DFT results

Formula & Space group & Theory & Result \\
\hline
CsSnSeS$_{2}$ & P-1 & r2SCAN+rVV10 shifted to the HSE06 gap & refractive index n$_{c}$ at 589 nm 2.19; refractive index for 589 nm light polarised at an angle of 22° to the a-axis 2.48; index of refraction at 589 nm for light polarized almost perpendicular to the ac-plane 2.67 \\
Ca$_{2}$PbI$_{6}$ (calcium lead iodide) & R-3m & r2SCAN shifted to the HSE06 gap + spin-orbit coupling & n$_{o}$(589 nm) 2.38; refractive index n$_{c}$ at 589 nm 2.29 \\
In$_{3}$ICl$_{2}$ & I4/mmm & r2SCAN+rVV10 shifted to the HSE06 gap & n$_{o}$(589 nm) 2.98; refractive index n$_{c}$ at 589 nm 2.78 \\
Cd2(CN2)F2 & C2/m & r2SCAN shifted to the HSE06 gap & index of refraction at 589 nm for light polarized 21° from the c-axis 1.66; refractive index along the b axis at 589 nm 1.68; refractive index for 589 nm light polarised at an angle of 19° to the a-axis 2.09 \\
Rb$_{2}$CrSnF$_{6}$ (rubidium chromium tin fluoride) & C2/m & r2SCAN+U shifted to the HSE06 gap & index of refraction at 589 nm for light polarized 27° from the c-axis 1.65; principal refractive index at 589 nm (27° from b) 1.65; index of refraction for 589 nm light polarized perpendicular to the bc-plane 1.71 \\
C$_{12}$H$_{10}$Br$_{2}$CdN$_{4}$S$_{4}$ & P2$_{1}$2$_{1}$2 & r2SCAN+rVV10 shifted to the HSE06 gap & refractive index along the a axis at 589 nm 1.89; refractive index along the b axis at 589 nm 2.11; refractive index n$_{c}$ at 589 nm 1.96 \\
C$_{10}$H$_{24}$N$_{2}$O$_{4}$ & C2/m & r2SCAN+rVV10 shifted to the HSE06 gap & index of refraction at 589 nm for light polarized 35° from the c-axis 1.48; refractive index along the b axis at 589 nm 1.53; refractive index for 589 nm light polarised at an angle of 11° to the a-axis 1.58 \\
yttrium oxyborate & Cmc2$_{1}$ & r2SCAN shifted to the HSE06 gap & refractive index along the a axis at 589 nm 1.92; refractive index along the b axis at 589 nm 1.89; refractive index n$_{c}$ at 589 nm 1.91 \\
C$_{2}$H$_{10}$MoN$_{2}$O$_{10}$S$_{2}$ & C2/c & r2SCAN+U+rVV10 shifted to the HSE06 gap & refractive index for 589 nm light polarised at an angle of 51° to the a-axis 1.74; refractive index along the b axis at 589 nm 1.75; index of refraction at 589 nm for light polarized 21° from the c-axis 1.84 \\
K$_{2}$FeCl$_{4}$ (potassium iron chloride) & P2$_{1}$ & r2SCAN+U+rVV10 shifted to the HSE06 gap & refractive index along the b axis at 589 nm 1.64; refractive index n$_{c}$ at 589 nm 1.66; index of refraction for 589 nm light polarized perpendicular to the bc-plane 1.66 \\
CdNiRhF6 & P-31c & r2SCAN+U shifted to the HSE06 gap & n$_{o}$(589 nm) 1.66; refractive index n$_{c}$ at 589 nm 1.62 \\
In$_{2}$NpBr$_{4}$Cl$_{2}$ & C2/m & r2SCAN+rVV10 shifted to the HSE06 gap & refractive index along the b axis at 589 nm 2.17; index of refraction at 589 nm for light polarized 28° from the c-axis 2.17; refractive index for 589 nm light polarised at an angle of 35° to the a-axis 2.26 \\